DFT results

1. AsB2Sb (P-4m2, tetragonal), -1% biaxial strain in the (001) plane: PBE lowest optical phonon at the zone centre (negative if imaginary) 155.6 cm⁻¹
2. Pb4SSe3 (I4/mmm), +2.25% uniaxial strain along [001]: PBEsol mean transverse strain -0.196 %
3. CoRhRuTa (Pmmm, orthorhombic), at 5 GPa: LDA density of states within about 0.2 eV of the Fermi level 0.939 states/eV per atom, mean Fermi velocity 3.773 10⁵ m/s
4. CrMo2O12Te (I4mm, tetragonal): PBE density 3.910 g/cm³, mean distance to the nearest neighbour 1.776 Å, lattice constant a 7.328 Å, lattice constant c 8.912 Å, mean distance from the Cr site to its 6 nearest neighbours 1.911 Å